First-principles data

With r²SCAN, we obtain for Ge_C (next to 3 Nb and 3 V) in TaNb4VC3 (space group P3m1) (1-in-12 replacement) a density of states within about 0.4 eV of the Fermi energy of 0.529 states/eV per atom. With r²SCAN, we obtain for Ba_La in infinite-layer LaNiO2 (1-in-8 replacement) a density of states within about 0.4 eV of the Fermi energy of 0.104 states/eV per atom and a spin polarization ratio near the Fermi energy of 57.08 %. With HSE, we obtain for MgRhGa (space group P31m) a density of states within about 0.4 eV of the Fermi energy of 0.303 states/eV per atom. With HSE, we obtain for LaRhAsO (space group P4/nmm) a density of states within about 0.4 eV of the Fermi energy of 0.384 states/eV per atom. Calculations on Pt_Pd in LaPdGa (space group P-6m2) (Pt doping level: 16.7%) with WC yield a density of states within about 0.4 eV of the Fermi energy of 0.753 states/eV per atom. Calculations on Yb_Bi× in half-Heusler YbPdBi (24-atom host supercell) with GGA-PBEsol yield a density of states within about 0.4 eV of the Fermi energy of 6.130 states/eV per atom. With HSE06+D3(BJ), we obtain for RhSb3Se8 (space group R-3m) a density of states within about 0.4 eV of the Fermi energy of 0.306 states/eV per atom. With GGA-PBEsol, we obtain for Pb_Hf in CrHfCN (space group P4/mmm) (1-in-8 replacement) a density of states within about 0.4 eV of the Fermi energy of 0.393 states/eV per atom, a total magnetization of the cell of 0.000 μ_B and a largest local magnetic moment (spin contribution) of 2.218 μ_B. With r2SCAN+rVV10, we obtain for Va_Pd× in ScPdGa5 (space group P4/mmm) (28-atom host supercell) a density of states within about 0.4 eV of the Fermi energy of 0.314 states/eV per atom. With AM05, we obtain for Pb_Mg in MgFe2 (space group Fd-3m) (1-in-8 replacement) a density of states within about 0.4 eV of the Fermi energy of 1.017 states/eV per atom, a spin polarization ratio near the Fermi energy of -18.48 %, a total magnetization of the cell of 27.87 μ_B and a largest local magnetic moment (spin contribution) of 1.818 μ_B. With v2-sregTM, we obtain for Ru5CuAl6 (space group Immm) a density of states within about 0.4 eV of the Fermi energy of 0.518 states/eV per atom. Calculations on Au_Fe in FeCo2Ga (space group Fm-3m) (1-in-8 replacement) with TM yield a density of states within about 0.4 eV of the Fermi energy of 0.426 states/eV per atom, a spin polarization ratio near the Fermi energy of -4.11 % and a largest local magnetic moment (spin contribution) of 2.765 μ_B. With HISS, we obtain for Y2Pt4NiGa3 (space group C222) a density of states within about 0.4 eV of the Fermi energy of 0.360 states/eV per atom. With r²SCAN, we obtain for Bi_Sb (9-fold site) in Ti2SiSb3 (space group P-4m2) (1-in-12 replacement) a density of states within about 0.4 eV of the Fermi energy of 0.383 states/eV per atom. Calculations on ZrCuAl (space group P31m) with TM yield a density of states within about 0.4 eV of the Fermi energy of 0.512 states/eV per atom. With HSE, we obtain for a neutral C vacancy (next to 6 Ti) in HfTi3C2 (space group P-3m1) (36-atom cell) a density of states within about 0.4 eV of the Fermi energy of 0.543 states/eV per atom.